According to r²SCAN, the Σ3 (77-2)/(1 1 10)[1-10] asymmetric tilt grain boundary in bcc W (remark: not checked against measurements) has a separation energy per unit area with respect to the crystal's relaxed free surfaces of 6.03 J/m2 and a bulk W$_{sep}$ on the GB planes of 8.00 J/m2.